Computed values

O$_2$ on monolayer rhodium supported on ruthenium (0001) with 1/4 monolayer of adsorbed oxygen by PET-MAD (a learned potential) => energy barrier for O$_2$ dissociation 0.00 eV, dissociative adsorption energy of O$_2$ -4.35 eV